Computed values

Q: What does r2SCAN+rVV10 give for the reaction Ru(tmm)(CO)3 → Ru(tmm)(CO)2* + CO* (Ru(tmm)(CO)3 = tricarbonyl(trimethylenemethane)ruthenium) at a full inhibitor layer of bis(dimethylamino)dimethylsilane (bound by SiMe2(NMe2)2 → SiC6H17N2* + ½ H2; 1.2 per nm²) on bare Pt(111) slab (surface cell area 1.67 nm²) (remark: not checked against measurements)?
A: The apparent barrier (transition state vs. separated reactants) is -2.27 eV, the transition-state energy relative to the adsorbed state is 0.01 eV, the ΔE‡ shift of the TS level by the inhibitor (inhibited − uninhibited, best site on each) is 1.43 eV and the energy of the adsorbed products relative to the separated reactants is -3.18 eV.

Task: estimate the rev-vdW-DF2//r2SCAN+rVV10 result for the reaction O-H* + HfCp2Me2 → O-Hf(C5H5)Me2* + CpH (HfCp2Me2 = bis(cyclopentadienyl)dimethylhafnium) at a full inhibitor layer of bis(dimethylamino)dimethylsilane (bound by SiMe2(NMe2)2 + H* → SiC4H12N* + C2H7N; 1.7 per nm²) on amorphous HfO2 with 6.7 OH per nm² (1.19 nm² cell) (remark: not checked against measurements; from a constrained structure, not a true saddle; includes a rearrangement of the surface; one patch of a glass that a learned potential made; the true top may be higher).
Answer: apparent barrier (transition state vs. separated reactants) 2.12 eV, transition-state energy relative to the adsorbed state 2.64 eV and ΔE‡ shift of the TS level by the inhibitor (inhibited − uninhibited, best site on each) 1.89 eV

Task: estimate the HSE06-D3(BJ)//r2SCAN+rVV10 result for the reaction [C4H12NSi]* + Mo(C6H6)2 → [C4H12NSi]Mo(C6H6)* + C6H6 at a full inhibitor layer of bis(dimethylamino)dimethylsilane (bound by SiMe2(NMe2)2 + H* → SiC4H12N* + C2H7N; 1.8 per nm²), less one molecule per cell, on amorphous Al₂O₃ surface bearing 7.2 OH groups per nm² (surface cell area 1.11 nm²) (remark: not checked against measurements; a structure isn't fully relaxed; an unconfirmed saddle; one patch of a glass that a learned potential made; the slab has a lower form).
Answer: apparent barrier (transition state vs. separated reactants) 2.13 eV

Task: estimate the HSE06-D3(BJ)//r2SCAN+rVV10 result for the reaction O-H* + RuCp2 → O-Ru(C5H5)* + CpH (RuCp2 = bis(cyclopentadienyl)ruthenium) at a full inhibitor layer of (dimethylamino)trimethylsilane (bound by SiMe3(NMe2) + H* → SiC3H9* + C2H7N; 0.7 per nm²) on methyl-terminated amorphous SiO₂ with residual OH (2.8 Si-CH₃ and 1.4 OH per nm²), a model of SiOCH (surface cell area 1.45 nm²) (remark: not checked against measurements; one patch of a glass that a learned potential made; the slab may have a lower form).
Answer: apparent barrier (transition state vs. separated reactants) 2.06 eV, transition-state energy relative to the adsorbed state 2.77 eV, ΔE‡ shift of the TS level by the inhibitor (inhibited − uninhibited, best site on each) 0.60 eV, energy of the adsorbed products relative to the separated reactants 1.27 eV and reaction energy from the separated reactants to the separated products 2.60 eV

Q: What does rev-vdW-DF2//r2SCAN+rVV10 give for the reaction [C4H9S]* + MoOF4 → F* + [C4H9S]MoOF3* at a full inhibitor layer of butanethiol (bound by BuSH → C4H9S* + ½ H2; 5.9 per nm²) on bare Mo(110) slab (surface cell area 1.54 nm²) (remark: not checked against measurements; from a constrained structure, not a true saddle; the top may be a constrained point on the way into the layer)?
A: The apparent barrier (transition state vs. separated reactants) is 0.41 eV.

Q: What does HSE06-D3(BJ)//r2SCAN+rVV10 give for the reaction [C6H4N3]* + Ru(EtCp)2 → EtCp* + [C6H4N3]Ru(EtCp) (Ru(EtCp)2 = bis(ethylcyclopentadienyl)ruthenium) at a full inhibitor layer of benzotriazole (bound by benzotriazole + NH2* → C6H4N3* + NH3; 3.4 per nm²) on amorphous Si3N4 with 4.3 NH2 and 4.3 NH per nm² (1.16 nm² cell) (remark: not checked against measurements; from a constrained structure, not a true saddle; its edge-sharing tetrahedra may be unusually reactive; one patch of a glass that a learned potential made; the slab has a lower form)?
A: The apparent barrier (transition state vs. separated reactants) is 8.60 eV and the transition-state energy relative to the adsorbed state is 9.34 eV.

Task: estimate the rev-vdW-DF2//r2SCAN+rVV10 result for the reaction Hf(OtBu)4 → C16H35HfO4* + H* (by C-H scission; Hf(OtBu)4 = tetrakis(tert-butoxo)hafnium) at a full inhibitor layer of 3-hexyne (bound by hexyne → C6H9* + ½ H2; 3.4 per nm²) on bare W(110) slab (surface cell area 1.48 nm²) (remark: not checked against measurements).
Answer: apparent barrier (transition state vs. separated reactants) 2.21 eV, transition-state energy relative to the adsorbed state 2.93 eV, ΔE‡ shift of the TS level by the inhibitor (inhibited − uninhibited, best site on each) 4.44 eV and energy of the adsorbed products relative to the separated reactants 1.70 eV

Task: estimate the r2SCAN+rVV10 result for the reaction RuO4 → RuO3* + O* at a full inhibitor layer of butanethiol (bound by BuSH → C4H9S* + ½ H2; 5.6 per nm²), less one molecule per cell, on bare (100) face of TiN (surface cell area 1.78 nm²) (remark: not checked against measurements; its electronic state is in doubt; the inhibitors move aside, over an unknown barrier; the reference layer relaxed to a lower form; the top may be a constrained point on the way into the layer).
Answer: apparent barrier (transition state vs. separated reactants) -0.44 eV and ΔE‡ shift of the TS level by the inhibitor (inhibited − uninhibited, best site on each) 6.55 eV

Task: estimate the rev-vdW-DF2//r2SCAN+rVV10 result for the reaction CoCp(CO)2 → Co(C5H5)(CO)* + CO* (CoCp(CO)2 = dicarbonyl(cyclopentadienyl)cobalt) at a full inhibitor layer of (dimethylamino)trimethylsilane (bound by SiMe3(NMe2) → SiC5H14N* + ½ H2; 1.9 per nm²) on bare Ru(0001) slab (surface cell area 1.57 nm²) (remark: not checked against measurements; from a constrained structure, not a true saddle; the inhibitors move aside, over an unknown barrier; the top may be a constrained point on the way into the layer).
Answer: apparent barrier (transition state vs. separated reactants) 0.71 eV

Task: estimate the HSE06-D3(BJ)//r2SCAN+rVV10 result for the reaction Si-H* + Hf(MeCp)2Me2 → Si-Hf(MeCp)2Me* + CH4 (Hf(MeCp)2Me2 = dimethylbis(methylcyclopentadienyl)hafnium) on dimerized Si(100)-(2×1) surface saturated with one H atom per dimer atom (surface cell area 1.18 nm²) (remark: r2SCAN+rVV10 missed its lab check on barriers).
Answer: apparent barrier (transition state vs. separated reactants) 0.21 eV

Q: What does rev-vdW-DF2//r2SCAN+rVV10 give for the reaction O-H* + HfCl4 → O-HfCl3* + HCl at a full inhibitor layer of aniline (bound by aniline + OH* → C6H6N* + H2O; 4.2 per nm²) on Cu₂O(100) with 5.6 bridging OH/nm² (model of native copper oxide) (surface cell area 1.43 nm²) (remark: not checked against measurements)?
A: The apparent barrier (transition state vs. separated reactants) is 1.60 eV, the transition-state energy relative to the adsorbed state is 1.94 eV, the ΔE‡ shift of the TS level by the inhibitor (inhibited − uninhibited, best site on each) is 2.11 eV, the energy of the adsorbed products relative to the separated reactants is 1.45 eV and the reaction energy from the separated reactants to the separated products is 1.07 eV.

Task: estimate the r2SCAN+rVV10 result for the reaction Hf(NMe2)4 → Hf(NMe2)3* + NMe2* (Hf(NMe2)4 = tetrakis(dimethylamido)hafnium) at a full inhibitor layer of pyrrole (bound by pyrrole → C4H4N* + ½ H2; 4.0 per nm²) on bare Cu(111) slab (surface cell area 1.48 nm²) (remark: not checked against measurements; the inhibitors move aside, over an unknown barrier).
Answer: apparent barrier (transition state vs. separated reactants) -0.02 eV, transition-state energy relative to the adsorbed state 0.81 eV and energy of the adsorbed products relative to the separated reactants -0.95 eV